{"formula": "Ge dangling bond (backed by three O) with added Cl near the interface of nitrided GeO2 on Ge(001)", "case": "5.1 Å into the a-GeO2 from interface 1", "xc": "HISS", "remark": "one site in one model; shallow levels aren't counted; a lower structure may be missing", "stable defect charge state q from VBM to CBM of Ge [e]": 0.00}
{"formula": "the gas-phase silylation MoO2F2 + Si2Cl6 → MoO2(SiCl3)F + SiCl3F", "xc": "transition-state theory with Eckart tunneling on r2SCAN-D4//ωB97X-D3(BJ)", "remark": "not checked against measurements", "log10(k∞/cm³ molecule⁻¹ s⁻¹) at 100 °C": -42.6, "log10(k∞/cm³ molecule⁻¹ s⁻¹) at 200 °C": -36.9, "log10(k∞/cm³ molecule⁻¹ s⁻¹) at 300 °C": -33.1, "log10(k∞/cm³ molecule⁻¹ s⁻¹) at 400 °C": -30.5}
{"formula": "substitutional Cl–V_Ru pair diffusion along the Σ3 (111)[1-10] symmetric tilt grain boundary in CsCl-type RuAl", "xc": "r²SCAN", "remark": "not checked against measurements; may depend on the cell's width", "ΔEm ([1-10]) [eV]": 2.95, "ΔEm ([11-2]) [eV]": 2.95, "lowest-direction migration energy relative to bulk [eV]": 0.66, "migration barrier in the easiest direction minus the bulk's, plus the segregation energy [eV]": -2.47}
{"formula": "rearranged form of amorphous Al2O3 with F", "case": "one impact of a neutral 5 eV H atom, incident along the normal, aimed at a point 0.1 Å from the highest Al atom, on a line that passes 0.84 Å from F 1.3 Å above the top and 0.10 Å from Al at the top, slab at 0 K, depths below the host's highest atom, negative above it", "xc": "r2SCAN molecular dynamics", "remark": "one trajectory, not a mean; a learned potential made the glass", "projectile dNN (t = 12.2 fs) [Å]": 1.36, "projectile dNN (t = 14.7 fs) [Å]": 1.69, "projectile dNN (t = 19.2 fs) [Å]": 1.59, "projectile dNN (t = 23.8 fs) [Å]": 1.32, "projectile dNN (t = 26.1 fs) [Å]": 1.69, "projectile dNN (t = 30.5 fs) [Å]": 2.76}
{"formula": "P42/mnm SnO2 with [Se_Sn] = 1.1×10²¹ cm⁻³ (4.17% of Sn sites)", "case": "neutral dopants arranged periodically, fixed undoped r2SCAN cell, without spin-orbit interaction", "xc": "LAK on r2SCAN geometries", "remark": "not checked against measurements", "ΔEV on doping (host-core aligned) [eV]": 0.007, "valence-band-edge spectral weight after doping [%]": 100, "VBM weight on Se [%]": 0.0}
{"formula": "gaseous Cu(nacnac)(NCMe)", "case": "name: (acetonitrile)(N,N'-dimethyl-2,4-pentanediiminato)copper", "xc": "binary-encounter-Bethe (BEB) theory on G0W0 levels//ωB97X-D3(BJ)", "remark": "not checked against measurements", "total electron-impact ionization cross section at 8 eV [Å²]": 0.377, "total electron-impact ionization cross section at 10 eV [Å²]": 1.25, "total electron-impact ionization cross section at 12 eV [Å²]": 2.47, "total electron-impact ionization cross section at 15 eV [Å²]": 5.39, "total electron-impact ionization cross section at 20 eV [Å²]": 12.3, "total electron-impact ionization cross section at 30 eV [Å²]": 22.5}
{"formula": "wurtzite GaN", "sg": "P63mc", "case": "Mn on Ga's site next to a vacancy of N, charge +2, spin 3/2, about Cs symmetry, nucleus: Ga with 4 N at 1.93 to 1.95 Å, 3.24 Å from the atom with the most spin, mean of 2 alike", "xc": "PBEsol on HSE06 geometries", "remark": "may be spin-contaminated", "e²qQ/h for ⁶⁹Ga [MHz]": -6.54, "Voronoi spin population of the atom [electrons]": 0.017}
{"formula": "cubic Y2O3", "sg": "#206", "case": "Y-site Si paired with Y-site Zr, charge 0, on the Y site with 6 O at 2.25 to 2.33 Å, atom: Zr with 6 O at 2.04 to 2.25 Å, part of the defect", "xc": "r²SCAN", "ground-state partial charge on zirconium from Bader analysis [e]": 2.61}
{"formula": "adsorbed Al(CH3)2Cl splitting into adsorbed Al(CH3)Cl and CH3 on Al/Ni-terminated NiAl(110) predosed with 1.2 iPr-dad per nm²", "case": "1.64 nm² cell, iPr-dad: 1,4-diisopropyl-1,4-diazabutadiene", "xc": "harmonic transition-state theory on optB88-vdW//rev-vdW-DF2", "remark": "the same calculation in rev-vdW-DF2 missed its lab check on clean surfaces' barriers; may be too fast, as any rise to the separated fragments isn't counted", "log₁₀ of the forward rate constant kf (s⁻¹) at 200 °C": 6.8, "log₁₀ of the forward rate constant kf (s⁻¹) at 300 °C": 7.8, "log₁₀ of the forward rate constant kf (s⁻¹) at 400 °C": 8.5, "log10 of the reactive sticking probability at 300 °C, assuming no blocking by the layer": 0.0}
{"formula": "encounter complex in the gas-phase protolytic reaction of Ti(CH3O)2Br2 with CH3OH yielding Ti(CH3O)3Br and HBr", "case": "multiplicity: singlet", "xc": "PBE0-D3(BJ)//ωB97X-D3(BJ)", "remark": "not checked against measurements", "relative enthalpy at 298 K (vs. separated reactants) [kJ/mol]": -48.6}
{"formula": "a-Si2N2O (1.7 NH2 nm⁻², 3.4 OH nm⁻², 3.4 NH nm⁻²)", "case": "etch step (*NH)(*O)Si(OH)2 + H2O(g) → (*O)Si(OH)3 + *NH2 (H2O breaking the Si-N back bond, with a neighbouring group of the surface as the proton's relay; once the site has reacted with 1 H2O), at the Si atom initially coordinated to three O at 1.62, 1.63 and 1.66 Å and one N at 1.71 Å, breaking the 1.71 Å bond, 1.18 nm² supercell", "xc": "HSE06-D3(BJ)//r2SCAN+rVV10", "remark": "not checked against measurements; its edge-sharing tetrahedra may be unusually reactive; one patch of a glass that a learned potential made; one site of one small amorphous model; the surface is metastable, as it has a lower form", "ΔE (separated reactants → product) [eV]": 0.99}
{"formula": "zinc-blende SiGe", "case": "Si-site C paired with the H interstitial, alloy with ordered site occupancy, spin-only moment 0 μ_B at charge state +1, 1 μ_B at charge state 0", "xc": "DD-r2SCAN", "remark": "the same atoms are lower as another defect; such values missed their lab check", "luminescence band width at 0 K for capture of an electron by the defect with charge +1 [eV]": 0.09}
{"formula": "Ni3Si", "sg": "#221", "case": "migration of the Zn interstitial", "xc": "r²SCAN", "Bader charge on Zn in the most stable configuration [e]": 0.38, "m_Zn, lowest-energy state [μ_B]": 0.01, "ground-state relaxation volume [Å^3]": 21.7, "minimum Zn-Ni distance in the ground state [Å]": 2.47, "minimum Zn-Si distance in the ground state [Å]": 2.63}
{"formula": "amorphous In-Ga oxide (In:Ga = 1:5)", "case": "O atom (neighbours Ga at 1.83 Å (which has 4 O), Ga at 1.84 Å (4 O), In at 2.19 Å (6 O)), defect-free, quenched sample 6, 1 eV broadening, energy scale calibrated to ZnO's measured peak", "xc": "r2SCAN with half a core hole", "remark": "not checked against measurements; a learned potential made the glass", "O K-edge absorption cross section at the 1st of 2 peaks [Mb]": 1.17, "O K-edge XANES peak height (absolute cross section, 2nd of 2 peaks) [Mb]": 0.43}
{"formula": "bare Ta(110) slab", "case": "Pt atom (in C8H13Pt; bonded to 3 C, and to 4 Ta of the surface) of reacted Pt(MeCp)Me3 (split into C8H13Pt (on Ta) and CH3 (on Ta)), adsorption density 0.81 nm⁻²", "xc": "RPBE ΔSCF on r2SCAN+rVV10 geometries", "remark": "not checked against measurements; other products may be lower; less sure for a transition metal in a compound", "core-level Pt 4f7/2 binding-energy shift (relative to Pt bonded to 8 C in gaseous Pt(MeCp)Me3, after adding the adsorbate-free surface's work function) [eV]": -1.75}
{"formula": "a-InGaZnO4 (6.9 OH/nm²)", "case": "band of the O-H stretch of hydrogen-bonded OH bonded to Ga (one mode per cell) at the reacting site before the step O-HfCl3* + H2O → O-HfCl2(OH)* + HCl (earlier: HfCl4 binds at O-H and loses Cl as HCl), simulation cell of 1.2 nm²", "xc": "r2SCAN+rVV10", "remark": "one small patch, and a learned potential made the glass; other bonds also changed, which the equation doesn't show", "mean internuclear distance r of the bonds taking part in the stretch [Å]": 0.970, "longitudinal Cartesian force constant between the bonded atoms [eV/Å²]": 46.2, "H···O hydrogen-bond length [Å]": 2.08}